Simulation summary

Compound  System  Functional  Remark  Metal polar displacement along the M–O chain axis [Å]
an NbOI2-type monolayer of TiOCl2  relaxed from a polar start  r²SCAN+rVV10  this method missed its lab check; another form is lower than the polar one  0.190